Simulation summary

Calculations on a 3-atom Ag cluster on bare TiN(100) (lowest flat-lying form) with r2SCAN+rVV10 yield a min. d(Ag–Ag), intracluster of 2.64 angstrom, a d_min(N_surf) of 2.40 angstrom, a Σq_Bader over the cluster atoms of -0.54 e, a Hirshfeld-partitioned net spin moment on the supported cluster of 0.0 μ_B and a cluster adhesion energy referenced to the unrelaxed gas-phase cluster in its supported shape (positive means bound) of 3.26 eV.